First-principles data

Calculations on monoclinic Mg3Zn3Al4N8 (C2, No. 5) (uniaxial [010] strain of +3%) with DFT-PBEsol yield a strain-induced change in total energy of 5.363 meV per atom and a tension-positive uniaxial stress of 5.101 GPa.